Calculated properties

| Formula | Space group | System | Theory | Remark | Magnetic moment [μB/atom] | expt. |
|---|---|---|---|---|---|---|
| Ni2SeO6 | P4_2/mnm | - | PBE+U | - | 0.22 | - |
| GaFe3C | Pm-3m | - | DFT (r2SCAN) | - | 1.21 | - |
| AgCo | P3m1 | - | DFT (r2SCAN) | - | 0.93 | - |
| MnZnSe2 | C2/m | +2% biaxial strain in the (001) plane, other dimensions held | DFT (LDA) | - | 0.00 | - |
| Mn2KRbF10 | Pmc2_1 | - | PBE+U | - | 0.43 | - |
| Mn2Ca3O7 | Cmcm | - | DFT (LDA) | - | 0.50 | - |
| BaMn2Bi2 | I4/mmm | on the lattice of BaMn2Sb2 | DFT-PBEsol | - | 1.43 | - |
| MnAgLiO2 | C2/c | - | PBE+U | - | 0.00 | - |
| MnZnCa3O6 | R-3c | - | DFT (r2SCAN) | - | 0.00 | - |
| Hf2NbTiO8 | P-42m | - | DFT (LDA) | doubtful: the run may have ended in a false, metastable or unconverged electronic or spin state | 0.00 | - |
| cadmium chromium sulfide thiospinel | - | spins alternating (001) planes | hybrid DFT (HSE06) | - | 0.00 | CdCr2S4 (spinel, Fd-3m): saturation moment per atom = 0.843 μB |
| tavorite LiHFePO5 | - | spins alternating (001) planes | r²SCAN0 | - | 0.00 | - |
| MoZrS4 | P2/m | - | DFT (LDA) | - | 0.00 | - |
| HFeO2 | P-1 | - | DFT (r2SCAN) | - | 0.00 | - |
| manganite (HMnO2) | - | - | hybrid DFT (HSE06) | - | 0.00 | - |
| PdFe2Mn | P-6m2 | on the lattice of MnFe2Co | DFT-PBE | doubtful | 0.18 | - |
| Nb2FeAlBa4O12 | Amm2 | +4.5% uniaxial strain along [010], other dimensions held | DFT (r2SCAN) | - | 0.25 | - |
| lithium manganese phosphate | Pnma | -3% uniaxial strain along [001] | DFT (r2SCAN) | not the ground state | 0.71 | - |
| Ru2LaKO6 | P4/mmm | - | DFT (r2SCAN) | doubtful | 0.00 | - |
| ZrMnLiF7 | Cmcm | - | PBE+U | - | 0.50 | - |
| AlFe3H | Pm-3m | spins ferromagnetic | revPBE | - | 1.21 | - |
| PtFeO3 | Cmcm | at 4 GPa | DFT (r2SCAN) | - | 0.80 | - |
| VTiLa2O6 | Fm-3m | - | DFT-PBEsol | - | 0.16 | - |
| ScAu2CrO4 | P-3m1 | - | WC | - | 0.38 | - |